| Crystal | Space group | Theory | Result | experiment |
|---|---|---|---|---|
| VZn₃ | Pm3̄m, cubic | PBEsol | density of states N(E) averaged over approximately EF ± 0.2 eV 0.472 states/eV per atom; mean Fermi velocity ⟨vF⟩ 3.742 10⁵ m/s; polycrystalline shear modulus in the Voigt-Reuss-Hill approximation 75.04 GPa; VRH-averaged elastic modulus E 189.9 GPa; single-crystal elastic constant C11 201.1 GPa; single-crystal elastic constant C12 101.6 GPa | - |
| willemite-II Si₃N₄ | - | PBE | static k value 9.5 | Si3N4 (amorphous): static permittivity = 7 (low-frequency) |